elemental silicon, C$_\text{i}$–Pt$_\text{Si}$ pair, charge +1, spin 1/2, about Cs symmetry, nucleus: Si with 4 Si at 2.34 to 2.37 Å, 3.43 Å from the atom with the most spin, mean of 2 alike by PBEsol on HSE06 geometries (remark: the isotropic part lacks core polarization) -> isotropic part of the ²⁹Si hyperfine tensor -20.8 MHz, axial component b of the ²⁹Si hyperfine tensor (A∥ = a + 2b) -3.30 MHz